Calculated properties

Crystal & Symmetry & Method & Result \\
\hline
GaSnO$_{2}$ & Immm & r2SCAN+rVV10 & D$_{calc}$ 5.98 g/cm^3; ΔE vs. competing phases 151 meV per atom; cohesive energy 4.61 eV/atom \\
Ba2TeF2 & I4/mmm & r2SCAN+rVV10 & D$_{calc}$ 5.54 g/cm^3; ΔE vs. competing phases -21 meV per atom; cohesive energy 5.15 eV/atom \\
SnWO$_{5}$ & P$\bar{1}$ & r2SCAN+rVV10 & D$_{calc}$ 7.76 g/cm^3; ΔE vs. competing phases 40 meV per atom; cohesive energy 5.86 eV/atom \\
Sr$_{3}$MnO$_{5}$ & P4/mmm & r2SCAN+U & D$_{calc}$ 5.30 g/cm^3; ΔE vs. competing phases 5 meV per atom \\
Y$_{2}$Sc$_{3}$Ni$_{3}$ & P4mm & r2SCAN meta-GGA & D$_{calc}$ 5.15 g/cm^3; ΔE vs. competing phases 67 meV per atom; cohesive energy 4.57 eV/atom; total density of states (TDOS) at E$_{F}$ 0.79 per eV per atom \\
SrYGaTe$_{4}$ & Pnma & r2SCAN meta-GGA & D$_{calc}$ 4.74 g/cm^3; ΔE vs. competing phases 29 meV per atom; cohesive energy 3.86 eV/atom \\
Mn4GaAl5 & C2/m & r2SCAN meta-GGA & D$_{calc}$ 4.66 g/cm^3; ΔE vs. competing phases 67 meV per atom; cohesive energy 3.58 eV/atom; total density of states (TDOS) at E$_{F}$ 0.42 per eV per atom \\
Ba$_{6}$Si & Pbcm & r2SCAN meta-GGA & D$_{calc}$ 3.60 g/cm^3; cohesive energy 2.58 eV/atom; total density of states (TDOS) at E$_{F}$ 0.83 per eV per atom \\
ScMo(BO$_{3}$)$_{2}$ & R$\bar{3}$ & r2SCAN meta-GGA & D$_{calc}$ 4.28 g/cm^3; cohesive energy 6.62 eV/atom \\
LaTiSbS6 & P21/m & r2SCAN+rVV10 & D$_{calc}$ 3.86 g/cm^3; ΔE vs. competing phases 127 meV per atom; cohesive energy 4.58 eV/atom \\
WIr$_{3}$Si$_{4}$ & Pm & r2SCAN meta-GGA & D$_{calc}$ 12.94 g/cm^3; ΔE vs. competing phases 129 meV per atom; cohesive energy 6.49 eV/atom; total density of states (TDOS) at E$_{F}$ 0.28 per eV per atom \\
AlC & C2/m & r2SCAN+rVV10 & D$_{calc}$ 2.87 g/cm^3; ΔE vs. competing phases 252 meV per atom; cohesive energy 5.67 eV/atom; total density of states (TDOS) at E$_{F}$ 0.24 per eV per atom \\
La$_{2}$ZrO$_{5}$ & P2$_{1}$/c & r2SCAN meta-GGA & D$_{calc}$ 6.55 g/cm^3; cohesive energy 7.22 eV/atom \\
CuTiMoS$_{4}$ & Imma & r2SCAN meta-GGA & D$_{calc}$ 4.44 g/cm^3; ΔE vs. competing phases 83 meV per atom; cohesive energy 4.73 eV/atom; total density of states (TDOS) at E$_{F}$ 0.11 per eV per atom \\
Nb2VGa & P42/mmc & r2SCAN meta-GGA & D$_{calc}$ 7.78 g/cm^3; ΔE vs. competing phases 99 meV per atom; cohesive energy 5.30 eV/atom; total density of states (TDOS) at E$_{F}$ 1.19 per eV per atom \\
Ag2NbO3 & P-1 & r2SCAN meta-GGA & D$_{calc}$ 6.74 g/cm^3; ΔE vs. competing phases 15 meV per atom; cohesive energy 5.18 eV/atom; total density of states (TDOS) at E$_{F}$ 0.04 per eV per atom \\
Cs$_{2}$Pb$_{2}$O$_{3}$ & I2$_{1}$3 & r2SCAN+rVV10 & D$_{calc}$ 6.63 g/cm^3; ΔE vs. competing phases -48 meV per atom; cohesive energy 3.76 eV/atom \\
Ca$_{2}$Ga(CN$_{2}$)$_{2}$N & Cmc2$_{1}$ & r2SCAN meta-GGA & D$_{calc}$ 3.02 g/cm^3; ΔE vs. competing phases 57 meV per atom; cohesive energy 5.51 eV/atom \\
SrCaZnGeS5 & Pbca & r2SCAN meta-GGA & D$_{calc}$ 3.48 g/cm^3; cohesive energy 4.11 eV/atom \\
La$_{2}$Yb$_{2}$Te$_{5}$ & Pnma & r2SCAN+rVV10 & D$_{calc}$ 7.18 g/cm^3; ΔE vs. competing phases 29 meV per atom; cohesive energy 4.67 eV/atom; total density of states (TDOS) at E$_{F}$ 0.53 per eV per atom \\
GaAl$_{3}$O$_{6}$ & P$\bar{1}$ & r2SCAN+rVV10 & D$_{calc}$ 4.29 g/cm^3; ΔE vs. competing phases 18 meV per atom; cohesive energy 6.18 eV/atom \\
PNTe & Cmce & r2SCAN+rVV10 & D$_{calc}$ 4.50 g/cm^3; ΔE vs. competing phases 230 meV per atom; cohesive energy 3.63 eV/atom; total density of states (TDOS) at E$_{F}$ 0.03 per eV per atom \\
ZrTi$_{2}$C$_{3}$ & P$\bar{3}$m1 & r2SCAN meta-GGA & D$_{calc}$ 5.55 g/cm^3; ΔE vs. competing phases 61 meV per atom; cohesive energy 7.24 eV/atom; total density of states (TDOS) at E$_{F}$ 0.13 per eV per atom \\
LaAuSe & P6$_{3}$/mmc & r2SCAN+rVV10 & D$_{calc}$ 9.39 g/cm^3; cohesive energy 5.06 eV/atom; total density of states (TDOS) at E$_{F}$ 0.148 per eV per atom \\